Task: estimate the HSE06 on r2SCAN+rVV10 geometries result for chromium substituted on the hafnium site at the 180° domain wall on (010) in ferroelectric Pca2_1 Hf₀.₅Zr₀.₅O₂ (with tetragonal displacements inverted across the wall and no slip of the polar layers, giving local Pbca order, alternating cation planes normal to c, charge state -1, defect occupying (0, 0, 0) in reduced coordinates of the nonpolar parent, 53 Å² of wall per defect, wall motion taking oxygen across the cation plane) (remark: not checked against measurements; uncorrected for its images' field, which can attract the wall).
Answer: barrier for the wall to step through the defect (easier direction) 0.753 eV, barrier for the wall to step through the defect (harder direction) 0.908 eV, highest overall climb for the wall to pass the defect (easier direction) 1.015 eV and highest overall climb for the wall to pass the defect (harder direction) 1.028 eV